Computed values

3R-MoSSe (R3m), sheet, 3 layers; HSE06@PBE; calculated smallest direct gap 0.837 eV